At the GGA-PBEsol level, HfSiC2 [P6_3mc] shows a lattice constant a of 3.344 Å, a lattice constant c of 10.72 Å, a density of 7.378 g/cm³, a mean distance to the nearest neighbour of 1.945 Å, a shortest distance from Si to its first shell of neighbours of 1.853 Å and a longest distance from Si to its first shell of neighbours of 2.000 Å. According to LDA, MgPbO2 [P4mm] has a mean electron effective mass of 0.55 m_e.